DFT results

According to PET-OMAD-S (machine-learned potential), Nb₅C₂N₃ (space group Immm) (+1.2% biaxial strain in the (001) plane) has an E_strain of 4.848 meV per atom and a mean in-plane normal stress in the tension-positive convention of 5.845 GPa.